First-principles data

HSE06 gives ordered Mg0.8Cd0.2Se (P3m1, No. 156) a calculated minimum direct energy gap of 2.62 eV and a calculated band gap including spin-orbit coupling of 2.48 eV.
r2SCAN predicts that Zr3CoP2 (Pnma, No. 62) has a magnetic moment per atom of 0.00 μB/atom.